DFT results

1. Ti3Ir2PtGa3 (#189): r2SCAN density 11.30 g/cm³, cohesive energy 5.60 eV/atom, states at Fermi level 0.229 per eV per atom
2. K3InSiS4 (#4): r2SCAN density 2.48 g/cm³, cohesive energy 3.54 eV/atom